Simulation summary

(101) Cu2NbZr3 surface [P4/mmm], 9.3 Å thin film / r²SCAN / ⟨d_NN⟩ 2.754 Å / z_max − z_min of the slab's atomic positions 8.228 Å / minimum interatomic distance 2.702 Å